DFT results

compound	space group	method	remark	net moment [μB/atom]
Sr3CaSnO6	R-3c, No. 167	r²SCAN	-	0.00
La2AsTe	P4/mmm, No. 123	PBE	-	0.00
Pb2LaF7	I4/mmm, No. 139	r2SCAN+rVV10	-	0.00
ordered Ga0.5Al0.5I2	I-4, No. 82	r2SCAN+rVV10	-	0.00
Ni2RhZn2	Cmmm, No. 65	r²SCAN	the magnetic order is undecided	0.17
ordered Cs0.5Rb0.5GaO2	I-4, No. 82	r²SCAN	-	0.00
PuPd2Si2	I4/mmm	r²SCAN	-	0.00
TlBiP2S6	P21, No. 4	HSE06+D3	-	0.00
Na4V2O7	C2/c, No. 15	r²SCAN	-	0.00
ScZrNi2Sn2	P-4m2	r²SCAN	-	0.00
NdCu3Al2	Cmmm, No. 65	r²SCAN	4f moments left out	0.00
KLaBe4N4	I4/mcm	r²SCAN	-	0.00
AcAg	Pm-3m	r²SCAN	-	0.00
K2Li6Pd	P-3m1, No. 164	r²SCAN	-	0.00
LiSbF6	R-3	r2SCAN+rVV10	-	0.00
CeB2C2	P4/mbm, No. 127	r2SCAN+rVV10	-	0.19